Computed values

Compound & Space group & Case & Method & Remark & Result \\
\hline
Ga2Ru3V3 & R3m & (11-20)-oriented surface, 6.3 Å thick & GGA-PBEsol & - & D(E) averaged from about 0.2 eV below to about 0.2 eV above EF 0.934 states/eV per atom \\
MoSi6Zr2 & C222 & - & LDA & - & D(E) averaged from about 0.2 eV below to about 0.2 eV above EF 0.258 states/eV per atom \\
CoCu & R-3m & (10-11)-oriented surface, 8.5 Å thick & HISS & doubtful: the cells may be in different spin or electronic states, so their differences needn't come from the stated change & D(E) averaged from about 0.2 eV below to about 0.2 eV above EF 0.252 states/eV per atom; DOS spin polarization near EF -14.33 % \\
Ti5Ru3 & P4/mmm & (110) surface, 4.3 Å film & r²SCAN+SOC & - & D(E) averaged from about 0.2 eV below to about 0.2 eV above EF 1.215 states/eV per atom \\
In5PtY3 & P-62m & - & HSEsol & - & D(E) averaged from about 0.2 eV below to about 0.2 eV above EF 0.231 states/eV per atom \\
Ga3PdSr2 & P-6m2 & (11-20)-oriented surface, 4.3 Å thick & r²SCAN & doubtful & D(E) averaged from about 0.2 eV below to about 0.2 eV above EF 0.603 states/eV per atom \\
AlTa & I4_1/amd & - & GGA-PBEsol & - & D(E) averaged from about 0.2 eV below to about 0.2 eV above EF 0.580 states/eV per atom; Fermi velocity averaged over the Fermi surface 4.870 10⁵ m/s \\
LaSiZr & P4/nmm & (100)-oriented surface, 10.6 Å thick & GGA-PBEsol & - & D(E) averaged from about 0.2 eV below to about 0.2 eV above EF 1.072 states/eV per atom \\
wilkmanite (trinickel tetraselenide) & C2/m & (001)-oriented surface, 15.8 Å thick & GGA-PBEsol & - & D(E) averaged from about 0.2 eV below to about 0.2 eV above EF 0.640 states/eV per atom \\
AgAu2BaGa & I-4m2 & (100)-oriented surface, 8.9 Å thick & HSE & doubtful & D(E) averaged from about 0.2 eV below to about 0.2 eV above EF 0.363 states/eV per atom \\
ScRuPtSn & I-4m2 & (100) surface, 4.3 Å film & vdW-DF3-opt1 & - & D(E) averaged from about 0.2 eV below to about 0.2 eV above EF 0.356 states/eV per atom \\
Mo4Nb4W3 & - & slab model of the (110) surface, slab thickness of about 9 Å, surface indexed in the ordered cell & HSE & - & D(E) averaged from about 0.2 eV below to about 0.2 eV above EF 0.571 states/eV per atom \\
Bi2Nb4Si & I4/mcm & (101)-oriented surface, 11.1 Å thick & r²SCAN & - & D(E) averaged from about 0.2 eV below to about 0.2 eV above EF 0.699 states/eV per atom \\
Co2CuSn4 & R-3m & (10-11) surface, 10.5 Å film & HSE & - & D(E) averaged from about 0.2 eV below to about 0.2 eV above EF 0.576 states/eV per atom \\
In4NiPt2 & R-3m & (10-11)-oriented surface, 3.6 Å thick & r²SCAN & - & D(E) averaged from about 0.2 eV below to about 0.2 eV above EF 0.403 states/eV per atom \\
Ag6Au2Sb & Immm & (010)-oriented surface, 17.4 Å thick & HISS & - & D(E) averaged from about 0.2 eV below to about 0.2 eV above EF 0.255 states/eV per atom \\
Hf5Zn & Cmmm & (010) surface, 19.4 Å film & GGA-PBEsol & - & D(E) averaged from about 0.2 eV below to about 0.2 eV above EF 1.245 states/eV per atom \\
Al4Pt2RhRu & P4mm & (110)-oriented surface, 6.5 Å thick & r²SCAN & - & D(E) averaged from about 0.2 eV below to about 0.2 eV above EF 0.339 states/eV per atom \\
CoHfSi2 & Cmcm & (001)-oriented surface, 3.9 Å thick & r²SCAN & doubtful & D(E) averaged from about 0.2 eV below to about 0.2 eV above EF 0.764 states/eV per atom \\
AlRh2Ta & I4/mmm & (100)-oriented surface, 6.1 Å thick & GGA-PBEsol & - & D(E) averaged from about 0.2 eV below to about 0.2 eV above EF 0.882 states/eV per atom \\
Ca5Au2 & C2/c & (001) surface, 3.8 Å film & TASK & - & D(E) averaged from about 0.2 eV below to about 0.2 eV above EF 0.447 states/eV per atom \\
BaGe6Ir4 & I-42m & (001)-oriented surface, 4.5 Å thick & GGA-PBEsol & - & D(E) averaged from about 0.2 eV below to about 0.2 eV above EF 0.566 states/eV per atom \\
GaRuV & I4mm & (110)-oriented surface, 10.6 Å thick & SG4 & - & D(E) averaged from about 0.2 eV below to about 0.2 eV above EF 0.767 states/eV per atom \\
AsSb4Y5 & I4/mmm & (100)-oriented surface, 8.6 Å thick & LDA & - & D(E) averaged from about 0.2 eV below to about 0.2 eV above EF 0.249 states/eV per atom \\
ScSe4Te & C2/m & atomically thin sheet, 3 layers thick & r²SCAN+rVV10 & doubtful: the cells may differ in a second way, such as a distortion that only some of them made, so their differences needn't come from the stated change & D(E) averaged from about 0.2 eV below to about 0.2 eV above EF 0.284 states/eV per atom \\
Rh8Sn & I4/mmm & (001)-oriented surface, 7.7 Å thick & HSE & doubtful: the k-mesh, or the interpolation on it, may be too coarse & D(E) averaged from about 0.2 eV below to about 0.2 eV above EF 0.874 states/eV per atom \\
Se4Ta2Ti & C2/m & (110)-oriented surface, 13.1 Å thick & GGA-PBEsol & - & D(E) averaged from about 0.2 eV below to about 0.2 eV above EF 0.601 states/eV per atom; DOS spin polarization near EF 18.19 %; maximum local spin moment 0.651 μB \\
NbS8Se2W4 & Cm & atomically thin sheet, 1-layer & r²SCAN & - & D(E) averaged from about 0.2 eV below to about 0.2 eV above EF 0.238 states/eV per atom \\
Ge2Nb3 & P4/mbm & (100)-oriented surface, 13.6 Å thick & optB88-vdW & - & D(E) averaged from about 0.2 eV below to about 0.2 eV above EF 0.659 states/eV per atom \\
Ti4CSb2 & - & (001) film, about 14 Å thick (on the ordered crystal's own axes) & r²SCAN & - & D(E) averaged from about 0.2 eV below to about 0.2 eV above EF 0.881 states/eV per atom \\
RuFeRhGa & F-43m & (110) surface, 6.3 Å film & HSE & - & D(E) averaged from about 0.2 eV below to about 0.2 eV above EF 0.340 states/eV per atom; DOS spin polarization near EF -6.19 %; maximum local spin moment 3.621 μB \\
AgPd2Sn4 & R-3m & (10-11)-oriented surface, 7.5 Å thick & GGA-PBEsol & - & D(E) averaged from about 0.2 eV below to about 0.2 eV above EF 0.364 states/eV per atom \\